DFT results

Q: What does GGA-PBEsol give for diffusion of Ar along the Ru(0001)–TiN(111) coincidence boundary, TiN being Ti-terminated (near-coincidence 16:13 cell, rotated through 13.9°, TiN layer under 0.3% and 0.3% in-plane strain) (remark: the same calculation in r2SCAN missed its lab check; an idealized interface)?
A: The Ar–V pair migration energy along [2-1-10] (Ru sites) is 3.38 eV and the Ar–V pair migration energy along [01-10] (Ru sites) is 3.38 eV.